Computed values

At the rev-vdW-DF2 level, the band of the O-H stretch of OH bonded to Mg and Si (one mode per cell) at the reacting site after the step O-SiMe3* + MgCp2 → O-Mg(C5H5)* + Si(C5H5)Me3 (earlier: SiMe3(NMe2) binds at O-H and loses NMe2 as HNMe2) on OH-terminated α-cristobalite SiO2(101) with 4.9 single Si-OH groups per nm² (cell covering 1.6 square nanometres) (remark: the product may have lower forms) shows a mean length of the stretching bonds of 0.976 Å. At the PBEsol level, the band of the antisymmetric N-H stretch of weakly hydrogen-bonded NH2 bonded to Si (one mode per cell) at the reacting site before the step N-H* + SiHCl3 → N-SiHCl2* + HCl on β-Si3N4(0001) covered with NH2 (6.0 nm⁻²) and NH (6.0 nm⁻²) (cell covering 1.5 square nanometres) shows a mean length of the stretching bonds of 1.023 Å. According to r2SCAN+rVV10, the band of the Mo-O stretch of O bonded to Mo (the higher in wavenumber of 2 such; one mode per cell) at the reacting site after the step S-H* + MoO2Cl2 → S-MoO2Cl* + HCl on Ge(100)-(2×1) surface made up of H–Ge–Ge–SH dimers with all SH groups on one side of the row (cell covering 1.3 square nanometres) (remark: the product may have lower forms) has a mean length of the stretching bonds of 1.683 Å and a Cartesian force constant between the bond's two atoms (along the bond) of 49.7 eV/Å². According to rev-vdW-DF2, the band of the Hf-F stretch of F bonded to Hf and W (mixed with the symmetric Hf-O stretch of OH bonded to two Hf; the higher in wavenumber of 2 such; 2 modes per cell) at the reacting site after the step O-H* + WF6 → O-WF5* + HF on hydroxylated m-HfO2(-111) with 2.3 terminal and 2.3 bridging OH groups per nm² (cell covering 1.3 square nanometres) (remark: other bonds also changed, which the equation doesn't show; the product may have lower forms) has a mean length of the stretching bonds of 2.113 Å. According to rev-vdW-DF2, the band of the Si-H stretch of SiH bonded to three Si (one mode per cell) at the reacting site before the step O-H* + O-HfCl3* → (O)2HfCl2* + HCl (earlier: HfCl4 binds at O-H and loses Cl as HCl) on Si(100)-(2×1), with one OH and one H on each dimer, and every OH on the same side of the row (1.2 nm² cell) has a mean length of the stretching bonds of 1.501 Å. According to r2SCAN+rVV10, the band of the C-C stretch of CH3 bonded to C (mixed with the rock of CH3 bonded to C; skeletal bend at C bonded to three C and N; the highest in wavenumber of 3 such; 2 modes per cell) at the reacting site before the step O-H* + O-SiH2(NHtBu)* → (O)2SiH2* + tBuNH2 (earlier: SiH2(NHtBu)2 binds at O-H and loses NHtBu as tBuNH2) on amorphous InGaZnO4 slab bearing 6.9 OH per square nanometer of surface (cell covering 1.2 square nanometres) (remark: one small patch, and a learned potential made the glass) has a mean length of the stretching bonds of 1.529 Å, a Cartesian force constant between the bond's two atoms (along the bond) of 16.7 eV/Å² and a share of the named motion in the band of 36 %.